Computed values

1. AlEt3 adsorbed on bare Pt(111), not dissociated, surface concentration 0.94E14 cm-2: r²SCAN+rVV10 (remark: at best metastable, as a reacted form is lower in r2SCAN+rVV10) shortest bond from adsorbate Al to surface Pt 2.59 Å, largest change in Al-C bond length on adsorption 0.039 Å, largest change in C-H bond length on adsorption 0.033 Å, largest change in C-C bond length on adsorption -0.017 Å
2. bare W(110), dicarbonyl(methylcyclopentadienyl)(nitrosyl)molybdenum adsorbed on a full inhibitor layer of bis(dimethylamino)dimethylsilane (bound by SiMe2(NMe2)2 → SiC4H12N* + C2H6N*; 1.3 per nm²), 1.48 nm² cell: r²SCAN+rVV10 shortest distance from the molecule's O to the surface's W 2.11 Å, shortest distance from the molecule's N to the surface's W 2.14 Å, height of the precursor's Mo above the undisturbed layer's top heavy atom 0.4 Å, net Bader charge of the adsorbed molecule -1.25 e
3. Fe–Mo pair (neutral atoms, isolated), lowest potential curve found, separated-atom asymptote set to zero: scalar-relativistic LDA (remark: not checked against measurements) interaction energy (2 Å apart) -3.345 eV
4. 1T-PtS2 monolayer, free-standing, with adjacent upper-face and lower-face S vacancies at minimum separation and one Co atom, at the saddle point for penetration through the sheet: r²SCAN+rVV10 (remark: the saddle is unconfirmed) distance from the sheet's mid-plane 0.68 Å, Bader charge of Co 0.84 e, Hirshfeld moment of Co 2.20 μB, net spin moment 3 μB, shortest Co-S distance 2.15 Å, shortest Co-Pt distance 2.42 Å
5. clean (110) facet of Mo, reaction MoO2(acac)2 → MoO(acac)2* + O* (MoO2(acac)2 = bis(acetylacetonato)dioxomolybdenum) at a full inhibitor layer of butanethiol (bound by BuSH → C4H9S* + ½ H2; 5.9 per nm²), less one molecule per cell,, 1.54 nm² periodic slab, gas held at 10 Pa: transition-state theory on r²SCAN+rVV10 (remark: not checked against measurements; from a constrained structure, not a true saddle; the inhibitors move aside, over an unknown barrier; the top may be a constrained point on the way into the layer; with estimated vibrations) log10 of the prefactor of the reaction from the adsorbed state in s⁻¹ (250 °C) 12.1, log10 of the rate constant of the reaction from the adsorbed state in s⁻¹ (250 °C) -11.7
6. melt-quenched amorphous InGaZnO4 (quench rate 3 K/ps), O atom (bonded to 2 Ga and 1 Zn; 2.97 Å from the defect) at an O vacancy holding two H (charge 0; as two H on metals; the missing O was bonded to 2 In and 1 Ga; nearest metals Ga at 1.9 Å, In at 2.0 Å, In at 2.5 Å, Zn at 3.1 Å and Ga at 3.4 Å): r2SCAN (remark: such values missed their lab check; a learned potential made the glass) quadrupole coupling C_Q of ¹⁷O 4.89 MHz, field-gradient asymmetry η 0.38
7. monoclinic HfO2 (space group P2_1/c), vacancy–titanium defect pair (V_{O}–Ti_{Hf}), charge 0, spin 1, on the O site with 3 Hf at a mean 2.08 Å, about C1 symmetry, nucleus: O with 4 Hf at 2.10 to 2.30 Å, 6.01 Å from the atom with the most spin: PBEsol on HSE06 geometries isotropic ¹⁷O hyperfine coupling a -5.83 MHz, axial ¹⁷O hyperfine coupling b (A∥ = a + 2b) -0.59 MHz, quadrupole coupling eQVzz/h of ¹⁷O -0.98 MHz, net spin on the atom (in its Voronoi cell) 0.009 electrons
8. thermal ALD of Rh on Rh(111) from RhCp(CO)2, then H2O2, doses: 10 Pa for 2 s then 100 Pa for 10 s, with 5 s purges: a mean-field microkinetic model on RPBE//rev-vdW-DF2 (worse than guessing on published processes) (remark: this model missed its lab check; depends on steps whose barriers are unknown; the model has no sink for the precursor's carbon, so any that stays limits growth; no sign that the precursor is stable) highest temperature of the ALD window (scanned from 50 to 400 °C) 400 °C
9. diamond cubic Si (space group Fd-3m), In on Si's site next to a vacancy of Si, charge 0, spin 1/2, about C2h symmetry, nucleus: Si with 4 Si at 2.35 to 2.36 Å, 3.91 Å from the atom with the most spin, mean of 4 alike: r²SCAN on HSE06 geometries (remark: sensitive to the k-mesh; the isotropic part lacks core polarization) isotropic ²⁹Si hyperfine coupling a -11.2 MHz, axial ²⁹Si hyperfine coupling b (A∥ = a + 2b) -2.82 MHz
10. gas-phase reaction Zn(NMe2)2 + H2O → Zn(NMe2)(OH) + HNMe2: CCSD(T)//PBE0-D3(BJ) (remark: not checked against measurements) reaction enthalpy at 298 K -18.5 kJ/mol
11. gaseous tris(tert-butyl)aluminium (Al(tBu)3), C atom (bonded to 3 H and C; one of 9 alike), molecule in vacuo: RPBE ΔSCF on r²SCAN+rVV10 geometries (remark: its lab check passed, but lacked some of these elements) core-level C 1s binding energy (from the vacuum level, calibrated to one measured line) 290.00 eV, core-level C 1s binding-energy shift (relative to C bonded to 4 H in gaseous CH4) -0.84 eV
12. α-GaN, substitutional antimony impurity at the gallium site, charge +1, spin 1/2, about C3v symmetry, nucleus: Ga with 4 N at 1.93 to 1.96 Å, 1.96 Å from the atom with the most spin, mean of 3 alike: r²SCAN on HSE06 geometries (remark: the isotropic part lacks core polarization; in a test radical the isotropic part was over 25% off the all-electron value) isotropic ⁶⁹Ga hyperfine coupling a -9.89 MHz, axial ⁶⁹Ga hyperfine coupling b (A∥ = a + 2b) 1.23 MHz
13. amorphous Al2O3 with 7.2 OH per nm², reaction [C4H9O3P]H* + MoOCl4 → [C4H9O3P]MoOCl3* + HCl at a full inhibitor layer of butylphosphonic acid (bound by BuPO3H2 + OH* → PC4H10O3* + H2O; 5.4 per nm²), less one molecule per cell,, 1.11 nm² cell: rev-vdW-DF2//r²SCAN+rVV10 (remark: not checked against measurements; one patch of a glass that a learned potential made; the reference layer relaxed to a lower form; the slab has a lower form) transition-state energy (relative to the separated reactants) 0.35 eV, activation barrier (from the adsorbed state) 1.17 eV
14. Ru (space group P6_3/mmc), Os substituting for Ru at the I1 intrinsic stacking fault on (0001): RPBE on r²SCAN geometries (remark: not checked against measurements) segregation energy (on the site nearest the fault plane, negative if bound) 0.016 eV, segregation energy (on the lowest site near the fault, negative if bound) -0.007 eV
15. the second transition state in the aqueous oxidation of the Si-Sn bond of SiF3-SnH3 (a cluster model of SiGeSn) by peracetic acid, 3 further explicit waters, etchant at 1 mol/L, multistep oxidation; at this point: Sn-O forms, Si-Sn breaks, O-O breaks and 2 H transfers: ωB97M-V/SMD//B3LYP-D4 Si-Sn Wiberg bond order (bond to the leaving group) 0.71, intrinsic atomic orbital charge on the central Si 1.68 e, intrinsic atomic orbital charge on the leaving Sn 0.42 e
16. SiH3N(C(CH3)(NCH3))(CH3)(ads) on Cu(111): detailed balance with unit sticking on rev-vdW-DF2 (remark: this method missed its lab check on binding energies; some starts fell apart, so it may be short-lived) log10 of the desorption rate constant in s⁻¹ (200 °C) 10.0, log10 of the desorption rate constant in s⁻¹ (300 °C) 11.6, log10 of the desorption rate constant in s⁻¹ (400 °C) 12.8